Computed values

Q: What does transition-state theory on optB88-vdW//r²SCAN+rVV10 give for the reaction OH* + Hacac → acac* + H2O (Hacac = acetylacetone (enol)) on O-terminated TiN(111) with 1 ML O on the sites of the next N layer and H on 1/3 of the O atoms (0.93 nm² supercell, gas pressure 10 Pa) (remark: not checked against measurements)?
A: The Arrhenius activation energy of desorption of the gaseous product (250 °C) is 0.72 eV and the log10 of the rate constant of desorption of the gaseous product in s⁻¹ (250 °C) is 8.9.

Q: What does transition-state theory with Eckart tunneling on r²SCAN-D4//ωB97X-D3(BJ) give for the silylation channel of the gas-phase RhH(CO)4 + Si2H6 reaction leading to Rh(SiH3)(CO)4 + SiH4 (remark: not checked against measurements)?
A: The log10 of the rate constant in cm³ molecule⁻¹ s⁻¹ (100 °C, high-pressure limit) is -38.5, the log10 of the rate constant in cm³ molecule⁻¹ s⁻¹ (200 °C, high-pressure limit) is -33.5, the log10 of the rate constant in cm³ molecule⁻¹ s⁻¹ (300 °C, high-pressure limit) is -30.1 and the log10 of the rate constant in cm³ molecule⁻¹ s⁻¹ (400 °C, high-pressure limit) is -27.8.

Q: What does CCSD(T)//ωB97X-D3(BJ) give for the reaction InFBr2(g) → InBr2(g) + F(g) (remark: not checked against measurements)?
A: The bond dissociation energy at 0 K is 4.52 eV.

Task: estimate the PBE0-D3(BJ)//ωB97X-D3(BJ) result for gaseous TiCp (name: (cyclopentadienyl)titanium) (remark: not checked against measurements; a ground state's spin is unsure).
Answer: vertical ionization energy 5.58 eV, adiabatic ionization energy 5.50 eV, adiabatic electron affinity 0.33 eV and anion vertical detachment energy 0.37 eV

Task: estimate the LDA result for (Zn, Zr)-codoped w-Al0.75Sc0.25N with Zn on 2.08% and Zr on 2.08% of cation sites (zero external stress, random alloy modelled by one Al34Sc12ZrZnN48 SQS).
Answer: static permittivity perpendicular to c (at fixed strain) 9.67 and static permittivity along c (at fixed strain) 12.98

Task: estimate the optB86b-vdW result for a parallel bilayer of WSe2 in AbA BcB stacking (at -4% biaxial strain, sites lettered from the bottom, anions in capitals) (remark: not checked against measurements).
Answer: valence band maximum relative to the vacuum above -5.131 eV and conduction band minimum relative to the vacuum above -3.941 eV

Task: estimate the r2SCAN result for cubic CaCu4In (space group F-43m) (remark: not checked against measurements).
Answer: ballistic conductance per area (across the (001) plane) 0.602 ×10¹⁵ S/m², ballistic conductance per area (across the (110) plane) 0.654 ×10¹⁵ S/m², ballistic conductance per area (across the (111) plane) 0.647 ×10¹⁵ S/m² and ballistic conductance per area (mean over all planes) 0.636 ×10¹⁵ S/m²

Task: estimate the HSE06 result for hexagonal SnNb3S6 (space group P6_3/mcm) (crystal structure from r2SCAN).
Answer: ballistic conductance per area (across the (0001) plane) 0.0425 ×10¹⁵ S/m², ballistic conductance per area (across the (10-10) plane) 0.249 ×10¹⁵ S/m², ballistic conductance per area (across the (11-20) plane) 0.249 ×10¹⁵ S/m² and ballistic conductance per area (across the (10-11) plane) 0.235 ×10¹⁵ S/m²

Task: estimate the optB88-vdW//r²SCAN+rVV10 result for the reaction Ru(tmm)(CO)3 → Ru(tmm)(CO)3* (between the inhibitors; Ru(tmm)(CO)3 = tricarbonyl(trimethylenemethane)ruthenium) at a full inhibitor layer of pivalic acid (bound by tBuCOOH → C5H9O2* + ½ H2; 3.8 per nm²), less one molecule per cell, on clean Ru(0001) surface (1.57 nm² of surface per supercell) (remark: not checked against measurements; the inhibitors move aside, over an unknown barrier; the top may be a constrained point on the way into the layer).
Answer: transition-state energy (relative to the separated reactants) -0.03 eV and activation barrier (from the adsorbed state) 0.67 eV

Q: What does HSE06 on r²SCAN geometries give for heavily phosphorus-doped 3C-SiC (F-43m) with 1.56% silicon-site substitution (7.6×10²⁰ cm⁻³) (periodically repeated neutral dopants, lattice constants fixed at the undoped r2SCAN values, no SOC) (remark: not checked against measurements)?
A: The Fermi level above the conduction band edge (undoped host with as many electrons in jellium) is 0.436 eV.

Q: What does r²SCAN+rVV10//rev-vdW-DF2 give for the reaction Si3H8* + Cl* → SiH3SiH2SiH2* + HCl* on the Co/Si-terminated CoSi(100) surface (remark: the same calculation in rev-vdW-DF2 missed its lab check; an adsorbate has partly split; the slab's lower magnetic state isn't used)?
A: The activation barrier from the separately adsorbed reactants is 1.35 eV.

Q: What does r²SCAN+rVV10 give for a (110)-cut slab of B1-MgO (Fm-3m) with 12 cationic layers and vacuum on both sides (pristine surface) (remark: not checked against measurements)?
A: The mean bond length of O bound to 4 cations (at the surface) is 2.05 Å and the mean Bader charge of O bound to 4 cations (at the surface) is -1.64 e.

Task: estimate the transition-state theory on optB88-vdW//r²SCAN+rVV10 result for the reaction [C4H10N]* + MoCl5 → Cl* + [C4H10N]MoCl4* at a full inhibitor layer of butylamine (bound by BuNH2 → C4H10N* + ½ H2; 6.1 per nm²), less one molecule per cell, on bare W(110) (1.48 nm² cell, gas at 10 Pa) (remark: not checked against measurements; from a constrained structure, not a true saddle; the adsorbed precursor is ionized, so this holds only at about one per cell; the rate leaves out the wait in a deeper state, so may be far too fast; the top may be a constrained point on the way into the layer; with estimated vibrations).
Answer: Arrhenius activation energy of the reaction from the adsorbed state (400 °C) 0.90 eV and log10 of the rate constant of the reaction from the adsorbed state in s⁻¹ (400 °C) 5.4

Q: What does HSE06 + transition-state theory with a kT/h prefactor give for a Si dangling bond backed by two Si and one O near the SiO2/Si0.75Ge0.25(001) interface, with the Si0.75Ge0.25 strained to Si (0.7 Å into the Si0.75Ge0.25 from interface 2, total charge 0, reaction: Si• + HF → Si-F + H) (remark: one path at one site in one model; the released atom ends up bonded, not free; not checked against measurements)?
A: The log10 of the zero-point-corrected forward rate per second (at 125 °C) is 3.8, the log10 of the zero-point-corrected forward rate per second (at 400 °C) is 7.7, the log10 of the zero-point-corrected reverse rate per second (at 125 °C) is -6.8 and the log10 of the zero-point-corrected reverse rate per second (at 400 °C) is 1.5.

Q: What does DD-r²SCAN give for N_O in monoclinic HfZrO4 (space group Pc) (atomically ordered alloy, global-minimum geometry for each charge state q) (remark: not checked against measurements)?
A: The lowest principal value of the elastic dipole (positive if it expands the crystal) (charge -1, Fermi level at the valence band top) is 0.6 eV, the middle principal value of the elastic dipole (positive if it expands the crystal) (charge -1, Fermi level at the valence band top) is 5.6 eV and the highest principal value of the elastic dipole (positive if it expands the crystal) (charge -1, Fermi level at the valence band top) is 6.3 eV.

Task: estimate the HSE06 result for the Cl dopant at the O site of amorphous In-Ga-O with cation ratio In:Ga = 1:5 (at an O site with original Ga–O bond lengths of 1.83, 1.95 and 1.95 Å, EF at the CBM, referenced to ½Cl2 and ½O2) (remark: a learned potential made the glass; not checked against measurements; one site in one model).
Answer: formation energy (charge +1) 2.16 eV and formation energy (charge -1) 3.16 eV

Task: estimate the PBEsol result for an isolated Mo adatom on a pseudomorphic Ir monolayer on Cu(111) (remark: the same calculation in r2SCAN+rVV10 missed its lab check on metal adatoms; the added element's arrangement is assumed).
Answer: adsorption energy from the free atom (negative if bound) -5.859 eV

Task: estimate the r2SCAN result for Re on Al's site in NiAl (space group Pm-3m) (remark: not checked against measurements; it's magnetic in only some functionals).
Answer: formation energy relative to that of Re's most stable site (extreme Ni-rich limit, where a native defect costs no energy) 0.01 eV, formation energy relative to that of Re's most stable site (extreme Al-rich limit, where a native defect costs no energy) 2.06 eV and formation energy relative to that of Re's most stable site (chemical potentials midway between their two extremes) 1.03 eV

Task: estimate the r2SCAN result for hexagonal GaN (space group P6_3mc) (wurtzite phase, tensile loading in the [2-1-10] direction under 8 GPa constant confining pressure, remaining stresses relaxed, stress and strain measured from the hydrostatically compressed state).
Answer: strain enthalpy (at 15% tensile strain) 184.6 meV/atom, strain enthalpy (at 17.5% tensile strain) 238.9 meV/atom, strain enthalpy (at 20% tensile strain) 295.4 meV/atom, strain enthalpy (at 22.5% tensile strain) 352.6 meV/atom and strain enthalpy (at 23.8% tensile strain) 380.5 meV/atom

Q: What does binary-encounter-Bethe (BEB) theory on Hartree-Fock orbitals with an ωB97M-V threshold give for gaseous Sn(iPr)(NMe2) (name: (dimethylamido)(isopropyl)tin) (remark: not checked against measurements)?
A: The peak total electron-impact ionization cross section is 20.4 Å² and the electron energy at the peak of the ionization cross section is 69 eV.

Task: estimate the ωB97X-D3(BJ) result for gaseous LiCl⁺ (doublet, cation of: lithium chloride).
Answer: Li-Cl distance 2.376 Å

Q: What does r²SCAN+rVV10//rev-vdW-DF2 give for the surface reaction N2H4(ads) + F(ads) → NH2NH(ads) + HF(ads) on Rh(111) (remark: the same calculation in rev-vdW-DF2 missed its lab check; a lower minimum lies just before the saddle; the slab's lower magnetic state isn't used)?
A: The activation barrier from the separately adsorbed reactants is 0.19 eV.

Q: What does rev-vdW-DF2 give for the reaction CH3C* → CH3* + C* on N-terminated ε-TaN(10-11) (remark: not checked against measurements)?
A: The reaction energy (each species adsorbed separately) is 0.65 eV.

Task: estimate the r²SCAN+rVV10//rev-vdW-DF2 result for the dissociation of adsorbed CHC into adsorbed C2 and H on Co(0001) (remark: not checked against measurements).
Answer: reaction energy (each species adsorbed separately) 0.34 eV